Simulation summary

When GeSi2O6 in C2 is calculated with rigid-ion Morse (force field), the atomic volume is 14 Å^3/atom.